[DD-PBE0 on HSE06 geometries] MgO [Fm-3m, #225], magnesium–oxygen divacancy (V(Mg)–V(O)), charge +1, spin 1/2, about C4v symmetry, nucleus: Mg with 6 O at 2.06 to 2.15 Å, 2.15 Å from the atom with the most spin, mean of 4 alike: ²⁵Mg nuclear quadrupole coupling constant = 3.75 MHz, site spin magnetisation (Voronoi-cell integration) = -0.005 electrons